Computed values

clean TiN(100), reaction Ru(tmm)(CO)3 → Ru(tmm)(CO)2* + CO* (Ru(tmm)(CO)3 = tricarbonyl(trimethylenemethane)ruthenium) at a full inhibitor layer of butanal (bound by butanal → C4H7O* + ½ H2; 5.6 per nm²), 1.78 nm² periodic slab model / r2SCAN+rVV10 (remark: not checked against measurements; the inhibitors move aside, over an unknown barrier) / reaction energy (from the separated reactants to the adsorbed products) 1.06 eV
cubic Al3Sc [Pm-3m, no. 221], freestanding 3.07-nm-thick (111)-oriented thin film, thickness 13 ML, temperature 300 K, current direction [1-21] / r²SCAN (remark: not checked against measurements) / ballistic conductance per width 14.5 G₀/nm / ballistic conductance per cross-sectional area 0.366 ×10¹⁵ S/m² / ratio to the bulk's ballistic conductance per area 0.651 / ratio to the bulk's conductivity (at the same constant relaxation time) 0.459